beta-Y2Si2O7, Ru dopant on a Si site (RuSi), 16.7% Ru substitution
functional: HSE06 hybrid DFT
computed maximum gap around the Fermi energy: 3.130 eV
computed E_LUMO − E_HOMO: 3.130 eV

La2PbCl2 (P-3m1), neutral Cl interstitial, 30-atom cell, from the pure elements
functional: r2SCAN+rVV10
formation energy: -2.4 eV

Y2CN2O2 (P-3m1, no. 164), (11-20) slab, t_film = 7.4 Å
functional: HSE06 hybrid DFT
computed Eg (direct): 4.112 eV

Ga7AlP2As6 (R3m, no. 160), Zn dopant on a Ga site (ZnGa) (site 4 of 7), 1/21 substitution
functional: r2SCAN meta-GGA
unit-cell edge length a: 3.971 Å
lattice parameter c: 77.65 Å
average distance from the impurity site to the 4 nearest atoms: 2.410 Å
change in average atomic volume: -0.140 %

Ni3Cu7 (C2/m, no. 12), (110) slab, t_film = 10.2 Å
functional: BEEF-vdW
near-Fermi-level density of states (DOS, window half-width ≈ 0.2 eV): 0.682 states/eV per atom

Pt3TeS4Se (R3), sheet, 2 layers
functional: rVV10
computed band gap: 0.5 eV

Cd4HgS2Se3 (R3m, no. 160), (11-20) slab, t_film = 6.4 Å
functional: TASK
computed Eg (direct): 2.326 eV

Co2NiAg (I4/mmm), Ir substituting for Co, 1 in 18
functional: DFT (PBEsol)
unit-cell edge length a: 3.584 Å
lattice parameter c: 7.548 Å
average distance from the impurity site to the 12 nearest atoms: 2.609 Å
change in average atomic volume: 1.022 %

Ba2SeTe (P4/mmm, no. 123), (110) slab, t_film = 16.9 Å
functional: PET-OMat-S (machine-learned potential)
surface energy σ: 0.2 J/m^2

ZnCdSn2As4 (I-4, no. 82)
functional: rev-vdW-DF2
E_form: -0.1 eV atom⁻¹

BaMoF6, thin film exposing the (11-20) face, thickness ≈ 11 Å, indices referred to the ordered cell, H substituted for the outermost F
functional: r2SCAN meta-GGA
net magnetization: 0.2 Bohr magnetons per atom

Ga2Al10SiAs5Sb6 (Cm), far pair
functional: MS1
remark: doubtful: it includes the strain energy of another functional's geometry
energy change ΔE on forming the pair from isolated defects: 0.114 eV

CoNi (Pmmn)
functional: r2SCAN meta-GGA
unit-cell edge length a: 4.010 Å
b-axis lattice constant: 7.487 Å
lattice parameter c: 4.233 Å

TaNb2Ru5 (Pbam, no. 55), (100) slab, t_film = 8.1 Å
functional: HSE06 hybrid DFT
remark: doubtful: it includes the strain energy of another functional's geometry
surface energy σ: 3.2 J/m^2

Sc6As2SeS3 (C2, no. 5)
functional: DFT (PBEsol)
average volume per atom: 18 Å^3/atom

GaAl2P2Sb (Cm, no. 8), (010) slab, t_film = 10.0 Å
functional: DFT (PBEsol)
CBM depth below vacuum: 4.5 eV

Cd2HgSe2Te (Imm2, no. 44), (100) slab, t_film = 11.0 Å
functional: r2SCAN meta-GGA
ionisation energy: 5.5 eV

InAlTe3 (P21/c, no. 14)
functional: PBEsol+D3(BJ)
reciprocal of the direction-averaged inverse hole effective mass: 0.679 m₀

Cr2ZnC (R-3m, no. 166), (11-20) slab, t_film = 7.0 Å
functional: r2SCAN meta-GGA
net magnetization: 1.2 Bohr magnetons per atom

Ca5MnSe6 (C2/m, no. 12), As dopant on a Se site (AsSe) (site 2 of 2), 1/18 substitution
functional: N12
computed maximum gap around the Fermi energy: 0.451 eV
computed E_LUMO − E_HOMO: 0.221 eV

Bi2SSe2 (Pnma), (010) surface, 8.1 Å film
functional: HSE06 hybrid DFT
ionisation energy: 6.0 eV

Cs2VF4 (I4/mmm)
functional: r2SCAN meta-GGA
remark: not the ground state
net magnetization: 0.4 Bohr magnetons per atom

UPdSb2 (P4/nmm, no. 129), neutral Pd self-interstitial (Pd_i), cell size N_atoms = 32
functional: mBEEF
near-Fermi-level density of states (DOS, window half-width ≈ 0.4 eV): 0.876 states/eV per atom
spin polarization P close to the Fermi level: 2.74 %
M_tot per cell: 0.628 μ_B
maximum spin magnetic moment on a single atom: 2.405 μ_B

Cs2InCrI5Cl (I4mm)
functional: DFT-LDA
remark: not the ground state; doubtful: it includes the strain energy of another functional's geometry
formation energy referenced to the Fm-3m phases of Cs2InCrCl6 and Cs2InCrI6: 8.236 meV atom⁻¹

Fe7Co2 (P-3m1, no. 164), (10-10) slab, t_film = 3.4 Å
functional: HSE06 hybrid DFT
remark: doubtful: it includes the strain energy of another functional's geometry
surface energy σ: 2.4 J/m^2

Ta2PtAl3 (P63/mmc, no. 194), (10-10) slab, t_film = 4.5 Å
functional: PET-OMat-S (machine-learned potential)
surface energy σ: 1.8 J/m^2

LaPd4Ag2 (I4/mmm), Au substituting for Ag, 1 in 8
functional: r2SCAN+D3(BJ)-ATM
near-Fermi-level density of states (DOS, window half-width ≈ 0.4 eV): 0.363 states/eV per atom

AsP5 (Cm, no. 8), 2D slab, 2 ML
functional: rev-vdW-DF2
electron effective mass: 0.17 m₀

ZrTiO4 (I41md), neutral O vacancy (next to 2 Ti and 1 Zr), 36-atom cell
functional: r2SCAN meta-GGA
average outward movement of the atoms coordinating the defect site: 0.345 Å
largest atomic shift in the host crystal: 0.397 Å

HfSi (C2/c, no. 15)
functional: r2SCAN meta-GGA
unit-cell edge length a: 3.698 Å
b-axis lattice constant: 9.797 Å
lattice parameter c: 3.725 Å
crystal density: 10.17 g/cm³
average nearest-neighbor distance ⟨dNN⟩: 2.557 Å
average distance from Hf to its 7 nearest neighbors: 2.753 Å
measured: HfSi (Pnma): density 10.28 g/cm³ (X-ray)

FeCoPdNi (P4mm, no. 99), (110) slab, t_film = 7.2 Å
functional: EAM (force field)
surface energy σ: 1.8 J/m^2

BaSr15 (P4/mmm, no. 123)
functional: r2SCAN meta-GGA
near-Fermi-level density of states (DOS, window half-width ≈ 0.4 eV): 1.252 states/eV per atom